DFT results

Compound, Symmetry, Case, Method, Remark, Result
CaZnSi, P63/mmc, "neutral Zn vacancy, 54-atom cell", HSE06, -, density of states within about 0.4 eV of the Fermi level 0.108 states/eV per atom
La6PtSe5, C2/m, -, OFR2, -, density of states within about 0.4 eV of the Fermi level 0.629 states/eV per atom
triclinic Au-Cu-Sn compound AuCuSn3, "P-1, triclinic", "V(Sn)[0] (5-fold site), supercell of 30 atoms", PBEsol, -, density of states within about 0.4 eV of the Fermi level 0.427 states/eV per atom
monoclinic Mg-Sn-Bi compound Mg6Sn5Bi, "C2/m, monoclinic", "Sn(i)[0], supercell of 24 atoms", MS-PBEl, -, density of states within about 0.4 eV of the Fermi level 0.395 states/eV per atom
Hf5Ge3, P63/mcm, -, HSE03, -, density of states within about 0.4 eV of the Fermi level 0.402 states/eV per atom
hexagonal cobalt silicide (Co3Si), "P63/mmc, hexagonal", "In(Si), 1 out of 6", GAM, -, density of states within about 0.4 eV of the Fermi level 1.281 states/eV per atom; spin polarisation near the Fermi level -69.01 %; net spin moment of the cell 25.42 μB; largest spin moment on one atom 1.494 μB
orthorhombic Nb4GaTe6Se2, "Imm2, orthorhombic", "Te(Nb)[0] (next to 3 Nb, 1 Se and 5 Te), supercell of 26 atoms", HSE06, -, density of states within about 0.4 eV of the Fermi level 0.289 states/eV per atom
2Ha-TaSe2, -, "Nb(Ta), 1 out of 8", r2SCAN, "doubtful: the cells may differ in a second way, such as a distortion that only some of them made, so their differences needn't come from the stated change", density of states within about 0.4 eV of the Fermi level 0.568 states/eV per atom